Calculations on rhombohedral InAu₃Sc₄ in No. 166 (at 1.5 GPa) with LDA+SOC yield a density of states N(E) averaged over approximately EF ± 0.2 eV of 0.840 states/eV per atom. With DFT (LDA), we obtain for tetragonal ordered TaTiGe₀.₅Si₀.₅ in No. 99 a density of states N(E) averaged over approximately EF ± 0.2 eV of 0.555 states/eV per atom. Calculations on orthorhombic Al₅Mo₃ in No. 42 with AM05 yield a density of states N(E) averaged over approximately EF ± 0.2 eV of 0.633 states/eV per atom. With rev-vdW-DF2, we obtain for rhombohedral Ag₂AuMg₄ in No. 166 a density of states N(E) averaged over approximately EF ± 0.2 eV of 0.285 states/eV per atom. Calculations on V2Mn in I4/mmm (-0.5% biaxial strain in the (110) plane) with DFT-PBEsol yield a density of states N(E) averaged over approximately EF ± 0.2 eV of 0.478 states/eV per atom, a mean magnitude of the group velocity on the Fermi surface of 5.309 10⁵ m/s, an E_strained − E_unstrained of 0.680 meV atom⁻¹ and an average in-plane stress (σxx + σyy)/2 (tensile > 0) of -1.877 GPa. With r2SCAN+D3(BJ), we obtain for rhombohedral Mg₂Ti₃ in No. 166 a density of states N(E) averaged over approximately EF ± 0.2 eV of 1.010 states/eV per atom, an electron spin polarization in an energy window around EF of -4.22 % and a maximum site-projected spin moment of 1.033 Bohr magnetons. Calculations on tetragonal AlPt₆Ge in No. 121 with DFT-PBEsol yield a density of states N(E) averaged over approximately EF ± 0.2 eV of 0.508 states/eV per atom, a VRH shear modulus G of 53.37 GPa, a Hill-averaged Young's modulus of 149.2 GPa, a C11 of 352.4 GPa, a C12 of 163.8 GPa and a C13 of 208.2 GPa. With DFT (LDA), we obtain for tetragonal MoNb₂Hf in No. 123 (+1.5% shear strain between [001] and [100]) a density of states N(E) averaged over approximately EF ± 0.2 eV of 1.232 states/eV per atom and a mean magnitude of the group velocity on the Fermi surface of 4.126 10⁵ m/s.